Computed values

Crystal & Space group & Theory & Remark & Result \\
\hline
IrCuZnAl & #119 & PET-OMAD-S (machine-learned potential) & - & shear modulus (VRH average) 70.89 GPa; E_Hill 186.7 GPa; elastic stiffness c11 267.2 GPa; elastic stiffness c12 90.53 GPa; elastic stiffness c13 146.8 GPa; elastic stiffness c33 230.6 GPa \\
Rb2CaZnF6 & #225 & SevenNet-l3i5+D3(BJ) (machine-learned potential) & - & shear modulus (VRH average) 30.42 GPa; E_Hill 78.10 GPa; elastic stiffness c11 110.0 GPa; elastic stiffness c12 35.27 GPa; elastic stiffness c44 26.50 GPa; ν (Hill average) 0.284 \\
Sr2SnSiGe & Pm & PET-MAD-S 1.6 (machine-learned potential) & - & shear modulus (VRH average) 23.39 GPa; E_Hill 58.03 GPa; ν (Hill average) 0.240; vL (polycrystal) 3.804 km s⁻¹; transverse elastic wave velocity in the polycrystal 2.224 km s⁻¹; Debye temperature ΘD from the average sound velocity 242.6 K \\
CaMgAsN3 & #4 & PET-OMat-S (machine-learned potential) & - & shear modulus (VRH average) 58.48 GPa; E_Hill 149.6 GPa; highest zone-center phonon frequency of the computed cell 798.5 cm⁻¹; mixing energy relative to Mg2AsN3 and Ca2AsN3 in the Cmc21 structure 1.632 meV per atom; ν (Hill average) 0.279; vL (polycrystal) 7.256 km s⁻¹ \\
Mo2AlRh & #65 & PET-OMat-S (machine-learned potential) & - & shear modulus (VRH average) 61.62 GPa; E_Hill 168.7 GPa; ν (Hill average) 0.368; vL (polycrystal) 5.764 km s⁻¹; transverse elastic wave velocity in the polycrystal 2.630 km s⁻¹; Debye temperature ΘD from the average sound velocity 357.9 K \\
La6MoS12 & #148 & PET-OMAD-S (machine-learned potential) & - & shear modulus (VRH average) 12.34 GPa; E_Hill 33.43 GPa; elastic stiffness c11 70.09 GPa; elastic stiffness c12 40.29 GPa; elastic stiffness c13 26.63 GPa; elastic stiffness c33 39.85 GPa \\
InAl2NP2 & #8 & SevenNet-0 (machine-learned potential) & - & shear modulus (VRH average) 34.03 GPa; E_Hill 90.98 GPa; ν (Hill average) 0.337; Vickers hardness predicted by an empirical model 5.139 GPa; vL (polycrystal) 6.114 km s⁻¹; transverse elastic wave velocity in the polycrystal 3.033 km s⁻¹ \\
LaLuCN2O2 & #156 & DFT (PBEsol) & - & shear modulus (VRH average) 25.04 GPa; E_Hill 70.22 GPa; elastic stiffness c11 166.0 GPa; elastic stiffness c12 94.88 GPa; elastic stiffness c13 86.78 GPa \\
CaCd2Ga2N4 & Cm & DFT (PBEsol) & - & shear modulus (VRH average) 51.77 GPa; E_Hill 135.9 GPa; ν (Hill average) 0.313; vL (polycrystal) 5.525 km s⁻¹; transverse elastic wave velocity in the polycrystal 2.885 km s⁻¹ \\
Mn2NiAl3 & #123 & MACE-MPA-0 (machine-learned potential) & - & shear modulus (VRH average) 74.72 GPa; E_Hill 189.8 GPa; elastic stiffness c11 239.8 GPa; elastic stiffness c12 77.61 GPa; elastic stiffness c13 115.4 GPa; elastic stiffness c33 156.3 GPa \\
BaSr2Hf3O9 & P4/mmm & DFT (PBEsol) & - & shear modulus (VRH average) 102.7 GPa; E_Hill 256.5 GPa; elastic stiffness c11 356.6 GPa; elastic stiffness c12 78.18 GPa; elastic stiffness c13 76.74 GPa \\
LaMnAs & #129 & r2SCAN+D3(BJ) & doubtful & shear modulus (VRH average) 44.97 GPa; E_Hill 111.4 GPa; elastic stiffness c11 142.0 GPa; elastic stiffness c12 57.87 GPa; elastic stiffness c13 40.23 GPa; elastic stiffness c33 96.50 GPa \\
CdSc3O & #221 & MACE-MPA-0 (machine-learned potential) & - & shear modulus (VRH average) 70.26 GPa; E_Hill 168.5 GPa; elastic stiffness c11 158.0 GPa; elastic stiffness c12 60.91 GPa; elastic stiffness c44 90.01 GPa; ν (Hill average) 0.199 \\
ordered CuScS0.5Te1.5 & #5 & MACE-MPA-0 (machine-learned potential) & - & shear modulus (VRH average) 25.53 GPa; E_Hill 64.67 GPa; ν (Hill average) 0.266; vL (polycrystal) 3.803 km s⁻¹; transverse elastic wave velocity in the polycrystal 2.146 km s⁻¹; Debye temperature ΘD from the average sound velocity 247.6 K \\
Cs2YLuS4 & #164 & DFT (PBEsol) & - & shear modulus (VRH average) 27.99 GPa; E_Hill 69.92 GPa; elastic stiffness c11 82.27 GPa; elastic stiffness c12 27.37 GPa; elastic stiffness c13 26.19 GPa \\
FeCo2In3Ga & #12 & SevenNet-l3i5 (machine-learned potential) & - & shear modulus (VRH average) 36.19 GPa; E_Hill 96.61 GPa; highest zone-center phonon frequency of the computed cell 262.4 cm⁻¹; mixing energy relative to FeCo2In4 and FeCo2Ga4 in the I4/mmm structure 34.30 meV per atom; ν (Hill average) 0.335; vL (polycrystal) 4.161 km s⁻¹ \\
NiC2N2Se2 & C2/m & rVV10 & - & shear modulus (VRH average) 13.28 GPa; E_Hill 34.27 GPa; highest zone-center phonon frequency of the computed cell 2099 cm⁻¹; highest spin magnetic moment among all atomic sites 1.276 μ_B; ν (Hill average) 0.291 \\
BaSr2La4O9 & #146 & MACE-MPA-0 (machine-learned potential) & - & shear modulus (VRH average) 22.00 GPa; E_Hill 60.73 GPa; elastic stiffness c11 140.4 GPa; elastic stiffness c12 76.36 GPa; elastic stiffness c13 45.40 GPa; elastic stiffness c33 146.4 GPa \\
CaZrHf2O7 & C2 & MACE-MPA-0 (machine-learned potential) & - & shear modulus (VRH average) 31.77 GPa; E_Hill 86.52 GPa; ν (Hill average) 0.362; vL (polycrystal) 5.066 km s⁻¹; transverse elastic wave velocity in the polycrystal 2.358 km s⁻¹; Debye temperature ΘD from the average sound velocity 314.7 K \\
ordered MgZnSn0.5Ge0.5O4 & #12 & MACE-MPA-0+D3(BJ) (machine-learned potential) & - & shear modulus (VRH average) 68.49 GPa; E_Hill 177.9 GPa; highest zone-center phonon frequency of the computed cell 640.9 cm⁻¹; mixing energy relative to MgZnSnO4 and MgZnGeO4 in the Imma structure 8.105 meV per atom; ν (Hill average) 0.299; vL (polycrystal) 6.699 km s⁻¹ \\
K2HfTaO6 & #225 & SevenNet-l3i5 (machine-learned potential) & - & shear modulus (VRH average) 79.09 GPa; E_Hill 204.3 GPa; elastic stiffness c11 328.8 GPa; elastic stiffness c12 80.97 GPa; elastic stiffness c44 58.10 GPa; ν (Hill average) 0.292 \\
Ag2ZnSiS2Te2 & #5 & DFT (PBEsol) & - & shear modulus (VRH average) 17.69 GPa; E_Hill 48.00 GPa; ν (Hill average) 0.356; vL (polycrystal) 3.823 km s⁻¹; transverse elastic wave velocity in the polycrystal 1.805 km s⁻¹ \\
Sr3VO4 & #13 & PET-OMat-S (machine-learned potential) & - & shear modulus (VRH average) 59.11 GPa; E_Hill 146.6 GPa; ν (Hill average) 0.240; vL (polycrystal) 5.881 km s⁻¹; transverse elastic wave velocity in the polycrystal 3.439 km s⁻¹; Debye temperature ΘD from the average sound velocity 453.5 K \\
Y2Cu3Ga & #8 & MACE-MPA-0 (machine-learned potential) & - & shear modulus (VRH average) 27.42 GPa; E_Hill 73.23 GPa; ν (Hill average) 0.335; vL (polycrystal) 4.131 km s⁻¹; transverse elastic wave velocity in the polycrystal 2.056 km s⁻¹; Debye temperature ΘD from the average sound velocity 258.8 K \\